First-principles data

Compound, Symmetry, Method, Remark, Formation enthalpy [eV per atom]
ordered Al0.625Ga0.375Te0.375Se0.375S0.25, Pm, PBE+D4, doubtful: it includes the strain energy of another functional's geometry, -0.54
ordered Ta0.5Nb2.5CN2, Cm, GGA-PBEsol, doubtful: it includes the strain energy of another functional's geometry, -1.14
Ru3Mo, P6_3/mmc, MACE-MPA-0 (machine-learned potential), -, -0.06
Nb4NiSi, P4/mcc, PW91, doubtful: it includes the strain energy of another functional's geometry, -0.35